Calculated properties

Calculations on SrRhZn4 (Pmma) with r2SCAN yield a reflectance (450 nm) of 49 %, a reflectance (550 nm) of 62 %, a reflectance (633 nm) of 65 % and a reflectance (650 nm) of 65 %.

With r2SCAN+rVV10, we obtain for C11H10N2O6 (P-1) an electrons per atom (filled shells, C 2p) of 2.6, a band centre from the valence band top (filled shells, C 2p) of -5.27 eV, an electrons per atom (filled shells, H 1s) of 0.7, a band centre from the valence band top (filled shells, H 1s) of -5.40 eV, an electrons per atom (filled shells, O 2p) of 4.4 and a band centre from the valence band top (filled shells, O 2p) of -3.62 eV.

Calculations on Li3CrH6 (R-3c) with r2SCAN yield an electron density of states mass of 3.3 m_e, an effective density of conduction states at 300 K of 1.5e+20 per cm³, a distance to the next conduction band of its spin of 0.11 eV, a hole density of states mass of 28 m_e, an effective density of valence states at 300 K of 3.7e+21 per cm³ and a distance to the next valence band of its spin of 0.00 eV.

With HSE06, we obtain for Na3LaNd2Se6 (C2/m) (remark: 4f levels left out) a calculated band gap of 2.61 eV.